Simulation summary

Compound; System; Functional; Remark; Result
W substituting for Rh at the Σ3 (112)[1-10] symmetric tilt grain boundary in CsCl-type RhAl; one solute atom per 0.87 nm²; DFT-PBEsol; not checked against measurements; Rice-Wang change in the work of separation per solute atom (negative if embrittling) (solute left where the cleavage finds it) 1.35 eV
As substituting for Si at the Σ5 (310)[001] symmetric tilt grain boundary in fluorite NiSi2; one solute atom per 0.92 nm²; DFT (r2SCAN); "not checked against measurements; the fracture surfaces are metastable; the cut leaves faces that lie above the crystal's plain ones"; "Rice-Wang change in the work of separation per solute atom (negative if embrittling) (solute at its most stable site on either fracture surface) -0.92 eV; change in the work of separation per area (solute at its most stable site on either fracture surface) -0.16 J/m²; free-surface segregation energy from a substitutional site in bulk NiSi2 (negative if bound) (solute at its most stable site on either fracture surface) -1.57 eV"
substitution of Si by Al at the coincidence interface formed by the Si-terminated (111) surface of CoSi2 and the (0001) surface of Ru; solute coverage 1 atom per 0.86 nm², 7:13 coincidence cell, 5.2° rotation, Ru strained 2% and 2%; DFT (r2SCAN); "this method missed its lab check; an idealized interface, with no sites tried inside the Ru; the conductor would break within itself first"; "Rice-Wang change in the work of separation per solute atom (negative if embrittling) (solute on the Ru fracture surface) 1.77 eV; change in the work of separation per area (solute on the Ru fracture surface) 0.33 J/m²"
magnesium segregated at the Mo(001)∥TiN(001) coincidence interface; solute coverage 1 atom per 0.79 nm², 8:9 coincidence cell, 45° rotation, TiN strained -0.7% and -0.7%; RPBE; "the same calculation in r2SCAN missed its lab check; an idealized interface, with no sites tried inside the TiN"; Rice-Wang change in the work of separation per solute atom (negative if embrittling) (solute on the Mo fracture surface) -1.24 eV
interstitial H at the coincidence interface of tetragonal MoSi2(110) with Ti(0001); solute coverage 1 atom per 0.71 nm², 4:9 coincidence cell, 0.1° rotation, Ti strained 2.8% and 2.5%; RPBE; "the same calculation in r2SCAN missed its lab check; an idealized interface, with no sites tried inside the Ti; the conductor would break within itself first"; Rice-Wang change in the work of separation per solute atom (negative if embrittling) (solute on the MoSi2 fracture surface) 0.31 eV
S atom at the [1-100]-axis symmetric tilt grain boundary on the (11-21) plane of hcp Ru; solute coverage of one atom per 0.84 nm²; RPBE; only its sign in r2SCAN was checked against measurements; Rice-Wang change in the work of separation per solute atom (negative if embrittling) (solute at its most stable site on either fracture surface) -3.45 eV
W-doped Ru(0001)/bcc Ta(110) coincidence interface; solute coverage 1 atom per 0.76 nm², 6:5 coincidence cell, 19.5° rotation, Ta strained 0.2% and -1.8%; RPBE; "the same calculation in r2SCAN missed its lab check; an idealized interface, with no sites tried inside the Ta; the conductor would break within itself first"; Rice-Wang change in the work of separation per solute atom (negative if embrittling) (solute on the Ru fracture surface) -0.25 eV
Cu at a Σ = 7 (321)[-111] symmetric tilt boundary in BCC Mo; solute coverage of one atom per 0.93 nm²; DFT-PBEsol; only its sign in r2SCAN was checked against measurements; Rice-Wang change in the work of separation per solute atom (negative if embrittling) (solute at its most stable site on either fracture surface) -0.31 eV
Cl replacing Al at the (101)[010] STGB in θ-CuAl2; solute coverage of one atom per 0.92 nm²; RPBE; "not checked against measurements; a lower structure of the clean boundary exists"; Rice-Wang change in the work of separation per solute atom (negative if embrittling) (solute at its most stable site on either fracture surface) -1.72 eV
interstitial H at the coincidence interface of Pnma NiSi(010) with two sheets of graphene; one solute atom per 1.13 nm², matched at 4:21 surface cells, rotated by 12.6°, graphene strained by 2.4% and 1%; r2SCAN+rVV10; "the same calculation in r2SCAN missed its lab check; an idealized interface, with no sites tried inside the graphene"; "Rice-Wang change in the work of separation per solute atom (negative if embrittling) (solute on the graphene fracture surface) 1.94 eV; change in the work of separation per area (solute on the graphene fracture surface) 0.27 J/m²"
F segregant at the coincidence interface between Ir(111) and β-Si3N4(0001); solute coverage 1 atom per 1.60 nm², 25:3 coincidence cell, 30° rotation, Si3N4 strained 3.2% and 3.2%; DFT (r2SCAN); "this method missed its lab check; an idealized interface, with no sites tried inside the Si3N4; may not be fully relaxed"; "Rice-Wang change in the work of separation per solute atom (negative if embrittling) (solute on the Ir fracture surface) -0.14 eV; change in the work of separation per area (solute on the Ir fracture surface) -0.01 J/m²"
O at the Σ5 (210)[001] symmetric tilt grain boundary in fcc Cu; one solute atom per 0.86 nm²; DFT-PBEsol; only its sign in r2SCAN was checked against measurements; Rice-Wang change in the work of separation per solute atom (negative if embrittling) (solute at its most stable site on either fracture surface) -1.07 eV
Si at the coincidence interface of Ru(0001) with Si-terminated 3C-SiC(111); one solute atom per 0.76 nm², matched at 4:3 surface cells, rotated by 30°, SiC strained by 1.4% and 1.4%; DFT (r2SCAN); "this method missed its lab check; an idealized interface, with no sites tried inside the SiC; includes a transfer of charge that parted faces wouldn't have"; "Rice-Wang change in the work of separation per solute atom (negative if embrittling) (solute on the SiC fracture surface) 0.09 eV; change in the work of separation per area (solute on the SiC fracture surface) 0.02 J/m²"
Cl substituting for Al at the Σ9 (221)[1-10] symmetric tilt grain boundary in CsCl-type RuAl; one solute atom per 0.80 nm²; DFT-PBEsol; not checked against measurements; Rice-Wang change in the work of separation per solute atom (negative if embrittling) (solute at its most stable site on either fracture surface) -3.64 eV
Mn at the Σ5 (310)[001] symmetric tilt grain boundary in fcc Rh; one solute atom per 0.91 nm²; RPBE; only its sign in r2SCAN was checked against measurements; Rice-Wang change in the work of separation per solute atom (negative if embrittling) (solute at its most stable site on either fracture surface) -0.23 eV
substitutional Cu on Ni sites at the (101) twin boundary of MnP-type NiSi; solute coverage of one atom per 1.01 nm²; DFT (r2SCAN); "not checked against measurements; the fracture surfaces are metastable"; "Rice-Wang change in the work of separation per solute atom (negative if embrittling) (solute at its most stable site on either fracture surface) -0.46 eV; change in the work of separation per area (solute at its most stable site on either fracture surface) -0.07 J/m²; free-surface segregation energy from a substitutional site in bulk NiSi (negative if bound) (solute at its most stable site on either fracture surface) -0.96 eV"
sigma-5 (310)[001] symmetric tilt grain boundary in fcc Ir with Mn impurity; solute coverage of one atom per 0.94 nm²; DFT (r2SCAN); only its sign was checked against measurements; "Rice-Wang change in the work of separation per solute atom (negative if embrittling) (solute at its most stable site on either fracture surface) -0.64 eV; change in the work of separation per area (solute at its most stable site on either fracture surface) -0.11 J/m²"
rhenium at the coincidence-lattice interface of molybdenum (110) with the aluminum-terminated (0001) face of α-phase Al2O3; solute coverage 1 atom per 0.77 nm², 11:4 coincidence cell, 7.1° rotation, Al2O3 strained 2.4% and -3.9%; DFT-PBEsol; "the same calculation in r2SCAN missed its lab check; an idealized interface, with no sites tried inside the Al2O3; the cell's two interfaces act on each other across the thin layer"; Rice-Wang change in the work of separation per solute atom (negative if embrittling) (solute on the Mo fracture surface) 0.19 eV
Mn-doped Cu(111)/bcc Ta(110) coincidence interface; solute coverage 1 atom per 0.78 nm², 14:10 coincidence cell, 10.2° rotation, Ta strained 3.1% and -2.7%; DFT (r2SCAN); "this method missed its lab check; an idealized interface, with no sites tried inside the Ta; the conductor would break within itself first"; "Rice-Wang change in the work of separation per solute atom (negative if embrittling) (solute on the Cu fracture surface) -0.01 eV; change in the work of separation per area (solute on the Cu fracture surface) 0.00 J/m²"
P at the Σ9 (114)[1-10] symmetric tilt grain boundary in bcc W; one solute atom per 0.85 nm²; DFT-PBEsol; only its sign in r2SCAN was checked against measurements; Rice-Wang change in the work of separation per solute atom (negative if embrittling) (solute left where the cleavage finds it) -1.18 eV
Ti substituting for Al at the Σ3 (111)[1-10] symmetric tilt grain boundary in IrAl with the CsCl structure; solute coverage of one atom per 0.62 nm²; RPBE; "not checked against measurements; the fracture surfaces are metastable"; Rice-Wang change in the work of separation per solute atom (negative if embrittling) (solute at its most stable site on either fracture surface) 0.16 eV
Co-segregated Cu(111)/3C-SiC(-1-1-1) coincidence interface, C-terminated; solute coverage 1 atom per 0.72 nm², 13:9 coincidence cell, 13.9° rotation, SiC strained -1.4% and -1.4%; RPBE; "the same calculation in r2SCAN missed its lab check; an idealized interface, with no sites tried inside the SiC; includes a transfer of charge that parted faces wouldn't have"; Rice-Wang change in the work of separation per solute atom (negative if embrittling) (solute on the SiC fracture surface) -0.07 eV
Cd atom at the [1-100]-axis symmetric tilt grain boundary on the (11-21) plane of hcp Ti; solute coverage of one atom per 0.74 nm²; RPBE; "only its sign in r2SCAN was checked against measurements; the host has moments that may be an artifact"; Rice-Wang change in the work of separation per solute atom (negative if embrittling) (solute at its most stable site on either fracture surface) -1.00 eV
interstitial O at the coincidence interface of B20 CoSi(001) with Ti(0001); solute coverage 1 atom per 1.15 nm², 6:15 coincidence cell, 0° rotation, Ti strained 3.4% and -0.5%; DFT (r2SCAN); "this method missed its lab check; an idealized interface, with no sites tried inside the Ti; the partner has distorted; may not be fully relaxed; the host has moments that may be an artifact; the interface was relaxed in a higher electronic state; the conductor would break within itself first"; "Rice-Wang change in the work of separation per solute atom (negative if embrittling) (solute on the Ti fracture surface) -1.16 eV; change in the work of separation per area (solute on the Ti fracture surface) -0.16 J/m²"
K segregated at the Σ7 (321)[-111] symmetric tilt grain boundary in fcc Au; solute coverage of one atom per 0.95 nm²; DFT (r2SCAN); only its sign was checked against measurements; "Rice-Wang change in the work of separation per solute atom (negative if embrittling) (solute at its most stable site on either fracture surface) -1.89 eV; change in the work of separation per area (solute at its most stable site on either fracture surface) -0.32 J/m²"
F in an interstitial site at the commensurate MoSi2(110)/TiN(111) interface, MoSi2 in its tetragonal form and TiN with Ti termination; solute coverage 1 atom per 0.71 nm², 4:9 coincidence cell, 0.1° rotation, TiN strained 0.9% and 0.6%; DFT-PBEsol; "the same calculation in r2SCAN missed its lab check; an idealized interface, with no sites tried inside the TiN; the conductor would break within itself first"; Rice-Wang change in the work of separation per solute atom (negative if embrittling) (solute on the TiN fracture surface) -3.75 eV
Mn substituting for Al at the coincidence interface of RuAl(110) with Ti-terminated TiN(111); one solute atom per 1.64 nm², matched at 13:21 surface cells, rotated by 11.3°, TiN strained by 1.7% and -1.2%; DFT (r2SCAN); "this method missed its lab check; an idealized interface, with no sites tried inside the TiN; the conductor would break within itself first"; "Rice-Wang change in the work of separation per solute atom (negative if embrittling) (solute on the RuAl fracture surface) -0.03 eV; change in the work of separation per area (solute on the RuAl fracture surface) 0.00 J/m²"
Cl replacing Al at the coincidence interface between NiAl(110) and Ru(0001); one solute atom per 0.93 nm², matched at 8:15 surface cells, rotated by 30°, Ru strained by -0.2% and -2.2%; RPBE; "the same calculation in r2SCAN missed its lab check; an idealized interface, with no sites tried inside the Ru; the conductor would break within itself first"; Rice-Wang change in the work of separation per solute atom (negative if embrittling) (solute on the NiAl fracture surface) -3.23 eV
Zn substituting for Sc at the Σ5 (210)[001] symmetric tilt grain boundary in L12 Al3Sc; one solute atom per 1.12 nm²; DFT-PBEsol; not checked against measurements; Rice-Wang change in the work of separation per solute atom (negative if embrittling) (solute left where the cleavage finds it) 0.05 eV
Zr segregant at the Ta-terminated Cu(111)/WC-type TaN(0001) coincidence interface; solute coverage 1 atom per 0.66 nm², 4:3 coincidence cell, 30° rotation, TaN strained -0.6% and -0.6%; DFT-PBEsol; "the same calculation in r2SCAN missed its lab check; an idealized interface, with no sites tried inside the TaN; the conductor would break within itself first"; Rice-Wang change in the work of separation per solute atom (negative if embrittling) (solute on the Cu fracture surface) -0.12 eV
B substituting for Si at the coincidence interface of Si-terminated NiSi2(111) with Ti-terminated TiN(111); solute coverage 1 atom per 0.88 nm², 7:12 coincidence cell, 10.9° rotation, TiN strained -2.8% and -2.8%; DFT-PBEsol; "the same calculation in r2SCAN missed its lab check; an idealized interface, with no sites tried inside the TiN; the conductor would break within itself first"; Rice-Wang change in the work of separation per solute atom (negative if embrittling) (solute on the NiSi2 fracture surface) 0.54 eV
P at the coincidence interface of Ir(111) with cubic (3C) SiC(111) terminated by Si; solute coverage 1 atom per 0.77 nm², 4:3 coincidence cell, 30° rotation, SiC strained 1.9% and 1.9%; RPBE; "the same calculation in r2SCAN missed its lab check; an idealized interface, with no sites tried inside the SiC; the conductor would break within itself first"; Rice-Wang change in the work of separation per solute atom (negative if embrittling) (solute on the Ir fracture surface) -2.06 eV